1. monoclinic ZrNbNiP [P2₁/m], (0 1 0) face, 5.3 Å thin film: DFT (PBEsol) density of states within about 0.2 eV of the Fermi level 1.028 states/eV per atom
2. silicon (Si), (3 1 1) face, 6.6 Å slab, dangling bonds saturated with H: HSE06 hybrid DFT computed band gap 2.52 eV [lab value: bulk Si (adamantine, Fd-3m): band gap = 1.12 eV (300 K)]